First-principles data

1. TlCuTe2 (Fdd2): r2SCAN meta-GGA theoretical VBM–CBM gap 0.0 eV; vs experiment: TlCuTe2 (phase not stated): band gap = 0.9 eV